amorphous SiO2 with 4.1 OH per 100 Å² of surface, reaction O-H* + Hf(NMe2)4 → O-Hf(NMe2)3* + HNMe2 (Hf(NMe2)4 = tetrakis(dimethylamido)hafnium) at a full inhibitor layer of bis(dimethylamino)dimethylsilane (bound by SiMe2(NMe2)2 + H* → SiC4H12N* + C2H7N; 2.1 per nm²), surface cell area 1.45 nm², p = 10 Pa | transition-state theory on optB88-vdW//r2SCAN+rVV10 (remark: not checked against measurements; one patch of a glass that a learned potential made; the slab has a lower form; with estimated vibrations) | log10 of the net rate per site in s⁻¹ at 150 °C, ignoring competing reactions 0.4 | log10 of the net rate per site in s⁻¹ at 250 °C, ignoring competing reactions -0.4 | log10 of the net rate per site in s⁻¹ at 350 °C, ignoring competing reactions -1.0
β-Si3N4(0001) with 6.0 OH and 6.0 NH per nm², carrying the product of Ru(dmbd)(CO)3 → Ru(dmbd)(CO)2* + CO, reaction Ru(dmbd)(CO)2* + H2 → RuH(CO)2(dmbd·H)*, surface cell area 1.50 nm², p = 10 Pa | transition-state theory on ωB97M-V//r2SCAN+rVV10 (remark: not checked against measurements; a lower path may exist; the product can fall back, so it assumes a further step that takes 1 s; the saddle may be that of another motion; the slab has a lower form) | log10 of the net rate per site in s⁻¹ at 150 °C, ignoring competing reactions -4.5 | log10 of the net rate per site in s⁻¹ at 250 °C, ignoring competing reactions -5.4 | log10 of the net rate per site in s⁻¹ at 350 °C, ignoring competing reactions -6.2 | log10 of the net rate per site in s⁻¹ at 450 °C, ignoring competing reactions -6.8
bare W(110), reaction [C4H9O3P]H* + HfCp2Me2 → [C4H9O3P]Hf(C5H5)2Me* + CH4 (HfCp2Me2 = bis(cyclopentadienyl)dimethylhafnium) at a full inhibitor layer of butylphosphonic acid (bound by BuPO3H2 → PC4H10O3* + ½ H2; 5.4 per nm²), less one molecule per cell,, 1.48 nm² cell, gas at 10 Pa | transition-state theory on optB88-vdW//r2SCAN+rVV10 (remark: not checked against measurements; its electronic state is in doubt; the reference layer relaxed to a lower form; with estimated vibrations) | log10 of the net rate per site in s⁻¹ at 150 °C, ignoring competing reactions -16.2 | log10 of the net rate per site in s⁻¹ at 250 °C, ignoring competing reactions -13.8 | log10 of the net rate per site in s⁻¹ at 350 °C, ignoring competing reactions -12.2
pristine Ru(0001), reaction MoCl5 → MoCl5* (between the inhibitors) at a full inhibitor layer of butanal (bound by butanal → C4H7O* + ½ H2; 3.8 per nm²), surface cell area 1.57 nm², p = 10 Pa | transition-state theory on r2SCAN+rVV10 (remark: not checked against measurements; from a constrained structure, not a true saddle; the adsorbed precursor is ionized, so this holds only at about one per cell; the product can fall back, so it assumes a further step that takes 1 s; the top may be a constrained point on the way into the layer; with estimated vibrations) | log10 of the net rate per site in s⁻¹ at 250 °C, ignoring competing reactions 4.1 | log10 of the net rate per site in s⁻¹ at 400 °C, ignoring competing reactions 2.1 | log10 of the net rate per site in s⁻¹ at 550 °C, ignoring competing reactions -0.8